Formula & Space group & Method & Result \\
\hline
LaTiBi3 & Pbcm & r2SCAN+rVV10 & mean atoms-in-molecules (AIM) charge on La 1.46 e; mean atoms-in-molecules (AIM) charge on Ti 1.17 e; mean atoms-in-molecules (AIM) charge on Bi -0.88 e \\
Sr$_6$In$_2$ON & Fm$\bar{3}$m & r2SCAN+rVV10 & mean atoms-in-molecules (AIM) charge on Sr 1.31 e; mean atoms-in-molecules (AIM) charge on In -2.11 e; mean atoms-in-molecules (AIM) charge on O -1.57 e; mean atoms-in-molecules (AIM) charge on N -2.04 e \\